PBE gives LiIn (Pm-3m, no. 221) a B0 of 31 GPa. In experiments on it, the bulk modulus is 46 GPa (β-brass type, high-pressure phase, zero-pressure value from compression data).

MACE-MPA-0 (machine-learned potential) gives RuCoCuAl (F-43m, no. 216) a shear modulus (VRH average) of 68.67 GPa, a VRH-averaged elastic modulus E of 182.6 GPa, a single-crystal elastic constant C11 of 221.9 GPa, a single-crystal elastic constant C12 of 156.3 GPa, a single-crystal elastic constant C44 of 112.1 GPa and a Poisson's ratio (Hill) of 0.329.

PBE+D4 predicts that BaBiO2Cl (Cmcm, no. 63) ((001) in-plane biaxial strain of +1%) has a directional harmonic mean hole mass ⟨1/mh*⟩⁻¹ of 2.646 mₑ.

PBE gives Mg6Ni3Cu2Zn2 (I-43m) a formation enthalpy of -0.08 eV atom⁻¹.